According to r2SCAN + harmonic transition-state theory, a vacant O site near the interface of (001)-oriented monoclinic HfO2 on amorphous SiO2 (6.0 Å into the amorphous SiO2 from interface 1, total charge 0, reaction: Si-Si + NH3 → Si-NH2 + H-Si) (remark: one path at one site in one model; only H's modes are counted; no tunnelling; not checked against measurements) has a forward H/D kinetic isotope effect at 125 °C of 3.8, a forward H/D kinetic isotope effect at 400 °C of 2.4, a H/D KIE for the reverse step at 125 °C of 1.9 and a H/D KIE for the reverse step at 400 °C of 1.6.

At the r2SCAN + harmonic transition-state theory level, an N DB with two Si back bonds near the Si3N4/Al0.25Ga0.75N interfaces on the polar faces (2.4 Å into the amorphous Si3N4 from interface 2, the N face, (000-1), of Al0.25Ga0.75N against Si3N4, total charge 0, reaction: N-H + H′2 → N-H′ + HH′) (remark: one path at one site in one model; an end point may not be fully relaxed; more than one step, with one saddle converged; only H's modes are counted; no tunnelling; not checked against measurements) shows a forward H/D kinetic isotope effect at 125 °C of 2.1 and a forward H/D kinetic isotope effect at 400 °C of 2.0.

At the r2SCAN + harmonic transition-state theory level, an unsaturated bond on a Si atom bonded to three other Si atoms, close to the interface of SiO2 on Si(001) (0.7 Å into the Si from interface 2, total charge 0, reaction: Si-H → bare Si + H in a nearby bond) (remark: one path at one site in one model; only H's modes are counted; no tunnelling; the same calculation in HSE06 missed its lab check) shows a forward H/D kinetic isotope effect at 125 °C of 1.9 and a forward H/D kinetic isotope effect at 400 °C of 1.6.

At the r2SCAN + harmonic transition-state theory level, a dangling bond on a Ga atom back-bonded to two As and one O, near the interface between Al2O3 and In0.5Ga0.5As(001) terminated by cations (0.5 Å into the In0.5Ga0.5As from interface 2, the lower cation-terminated (001) face of In0.5Ga0.5As against Al2O3, total charge 0, reaction: Ga-Cl + H2O → Ga-OH + HCl) (remark: one path at one site in one model; only H's modes are counted; no tunnelling; not checked against measurements) shows a forward H/D kinetic isotope effect at 125 °C of 3.2 and a forward H/D kinetic isotope effect at 400 °C of 2.1.